Computed values

Task: estimate the PET-MAD-S 1.6 (machine-learned potential) result for Hf4NbC4 (hafnium niobium carbide) in I4/m, no. 87.
Answer: elastic constant C44 118.8 GPa, Poisson's ratio (Hill average) 0.200, longitudinal speed of sound in a polycrystal 5.678 km/s, transverse speed of sound in a polycrystal 3.478 km/s and elastic Debye temperature 480.8 K

Q: What does r²SCAN give for KIrTe2 (potassium iridium telluride) in P-3m1, no. 164?
A: The volume is 28 Å³ per atom.

Q: What does HSE06+D3(BJ) give for SnZrSe2Te2 in C2/m, no. 12?
A: The calculated band gap is 0.0 eV.

Q: What does PBEsol give for MoCoGaC (molybdenum cobalt gallium carbide) in P63mc, no. 186?
A: The shear modulus (Hill average) is 97.32 GPa, the Young's modulus (Hill average) is 252.7 GPa, the energy relative to the P-3m1 structure is -11.61 meV/atom, the Poisson's ratio (Hill average) is 0.298, the longitudinal speed of sound in a polycrystal is 6.329 km/s and the transverse speed of sound in a polycrystal is 3.394 km/s.

Task: estimate the PBEsol result for the Pt-Hg-Cu compound PtHg4Cu3 in Pmmm, no. 47.
Answer: density of states within about 0.2 eV of the Fermi level 0.286 states/eV per atom

Q: What does PET-MAD-S 1.6 (machine-learned potential) give for MgSiB4 in P6/mmm, no. 191 (remark: without LO-TO splitting)?
A: The highest zone-center phonon frequency is 863 cm⁻¹.

Q: What does RPA@r²SCAN give for the Hf-Nb compound HfNb4 in C2/m, no. 12?
A: The formation energy is 0.0 eV per atom.

Task: estimate the rev-vdW-DF2 result for the Sc-Ti-Cd compound Sc4TiCd5 in P4/mmm, no. 123 (remark: doubtful: it includes the strain energy of another functional's geometry).
Answer: formation energy -0.2 eV per atom

Task: estimate the PBEsol result for Mg3CdPbSeTe4 in Cm.
Answer: volume 34 Å³ per atom

Task: estimate the PBEsol result for Mn3Si in Fm-3m (remark: doubtful).
Answer: density of states within about 0.2 eV of the Fermi level 0.984 states/eV per atom, mean Fermi velocity 1.807 10⁵ m/s, spin polarisation near the Fermi level 73.47 %, shear modulus (Hill average) 108.4 GPa, Young's modulus (Hill average) 280.1 GPa and elastic constant C11 318.4 GPa

Q: What does PBEsol give for Al4Bi3Sb (aluminum bismuth antimonide) in I4mm, no. 107?
A: The volume is 27 Å³ per atom.

Task: estimate the PET-MAD-S 1.6 (machine-learned potential) result for beta-Mn-type Mo3Al2C (+3% biaxial strain in the (110) plane, other dimensions held).
Answer: energy relative to the unstrained cell 38.23 meV/atom and mean in-plane stress, positive in tension 14.26 GPa

Task: estimate the r²SCAN result for PbCu2O2 in I41/amd.
Answer: density 8.103 g/cm³, mean distance to the nearest neighbour 1.968 Å, lattice constant a 5.500 Å, lattice constant c 9.926 Å and mean distance from the Pb site to its 6 nearest neighbours 2.671 Å

Task: estimate the AM05 result for K2MgCoH6 in P-3m1 (at 5 GPa).
Answer: density of states within about 0.2 eV of the Fermi level 0.285 states/eV per atom

Q: What does PET-OMAD-S (machine-learned potential) give for the Sc-Pd-Zn compound Sc5PdZn4 in P4/mmm, no. 123 (remark: without LO-TO splitting)?
A: The highest zone-center phonon frequency is 240 cm⁻¹.

Q: What does PBEsol give for Mg6MnAs2 (magnesium manganese arsenide) in P-62m, no. 189 (+1.5% uniaxial strain along [0001], other dimensions held)?
A: The energy relative to the unstrained cell is 1.064 meV/atom and the uniaxial stress, positive in tension is 1.001 GPa.